{"compound": "tungsten-doped Zn2SnO4 (P4122) with W substituting on 3.12% of Zn sites (7.7×10²⁰ cm⁻³)", "system": "periodic array of neutral dopants, site beside 6 O, at the undoped r2SCAN lattice, site symmetry 2, no spin-orbit coupling", "method": "r2SCAN", "remark": "not checked against measurements", "share of the conduction band edge on W [%]": 3.9, "spin splitting of the conduction band edge (minority minus majority) [eV]": 0.050}
{"compound": "rutile GeO2 (P42/mnm) with W on 6.25% of the Ge sites (2.2×10²¹ cm⁻³)", "system": "periodic array of neutral dopants, at the undoped r2SCAN lattice, site symmetry mmm, no spin-orbit coupling", "method": "HSE06 on r2SCAN geometries", "remark": "not checked against measurements; another form is close in energy, and other methods may prefer it", "share of the conduction band edge on W [%]": 0.9, "spin splitting of the conduction band edge (minority minus majority) [eV]": 0.030}